At the r2SCAN level, S substituting for Co at the Σ9 (221)[1-10] symmetric tilt grain boundary in fluorite CoSi2 (substitutional at the most compressed Co site, one solute per 1.27 nm²) (remark: not checked against measurements) shows a solute binding energy relative to a substitutional site in bulk CoSi2, negative if bound of 0.45 eV.
According to r2SCAN, S substituting for Co at the coincidence interface of Si-terminated CoSi2(111) with β-Si3N4(0001) (on the most open Co position, 1 solute per 0.49 nm², 4:1 surface-cell ratio, 0° in-plane rotation, Si3N4 under -1.2% and -1.2% strain) (remark: not checked against measurements; an idealized interface, with no sites tried inside the Si3N4) has a solute binding energy relative to a substitutional site in bulk CoSi2, negative if bound of -0.79 eV.